Computed values

formula & space group & case & theory & remark & result \\
\hline
amorphous InGaZnO4 & - & O atom (bonded to 4 Zn; 2.89 Å from the defect) at an O vacancy (charge 0; the missing O was bonded to 1 Ga and 2 Zn; nearest metals Zn at 1.6 Å, Ga at 1.7 Å, Zn at 1.8 Å, Zn at 2.7 Å and Zn at 3.3 Å) & HSE06 on r2SCAN geometries & such values missed their lab check; a learned potential made the glass & quadrupole coupling C_Q of ¹⁷O -1.50 MHz \\
amorphous HfO$_2$ surface with OH at an areal density of 6.7 nm⁻² & - & surface Hf atom (bonded to 6 O, and to N of the adsorbate; 3.3 Å below the adsorbate-free surface's top heavy atom) beside intact adsorbed N2H4, coverage = 0.84/nm2 & r2SCAN on r2SCAN+rVV10 geometries & one small patch, and a learned potential made the glass & Bader charge of Hf (ground state) 2.62 e; Bader charge of Hf (with the core hole, counting its charge) 2.76 e \\
Si & Fd-3m & cleavage on the (311) plane, cut between atomic planes 0.41 Å apart & r2SCAN & - & traction (at a rigid opening of 0.15 Å) 12.5 GPa; traction (at a rigid opening of 0.3 Å) 20.6 GPa; traction (at a rigid opening of 0.45 Å) 25.6 GPa; traction (at a rigid opening of 0.6 Å) 28.3 GPa; traction (at a rigid opening of 0.8 Å) 29.3 GPa; traction (at a rigid opening of 1.05 Å) 27.8 GPa \\
ZrRe2 & P63/mmc & r2SCAN structure & PBEsol + Boltzmann transport with a constant mean free path & the same calculation in r2SCAN missed its lab check & ordinary weak-field Hall coefficient at 295 K (negative if electron-like) (field along a) -0.607 ×10⁻¹⁰ m³/C; ordinary weak-field Hall coefficient at 295 K (negative if electron-like) (field along c) 3.25 ×10⁻¹⁰ m³/C; ordinary weak-field Hall coefficient at 295 K (negative if electron-like) (averaged over directions) 0.681 ×10⁻¹⁰ m³/C \\